Computed values

Cu2 N2 Ti1 (space group P-3m1)
functional: HISS
density of states within about 0.2 eV of the Fermi level: 0.101 states/eV per atom